Simulation summary

With r2SCAN+rVV10, we obtain for a (110) slab of Tl$_4$SnS$_4$ (P2/m) a surface energy of 0.4 J/m^2.

With r2SCAN meta-GGA, we obtain for Mg$_3$MoN$_4$ (P1) a net magnetic moment μ of 0.0 μB per atom.